a free-standing (001) film of 6 cation layers cut from monoclinic (P21/c) HfO2, 2×1 cell, bare, doped with 2 Gd for Hf and 1 O vacancy per 53 Å² cell, dopants in the middle layers by PBEsol on r2SCAN+rVV10 geometries (remark: not checked against measurements; the doped film is only metastable) → E<sub>sol</sub> vs. Gd<sub>2</sub>O<sub>3</sub> (bixbyite, consumed) and HfO<sub>2</sub> (monoclinic, released) 0.790 eV per Gd, abs. change in face-to-face E<sub>vac</sub> offset (doped vs. undoped) 0.46 eV